Calculated properties

CoZnO2 (space group P3m1), +1.2% biaxial strain in the (0001) plane by PET-OMat-S (machine-learned potential) → volume per atom 12.5 Å^3/atom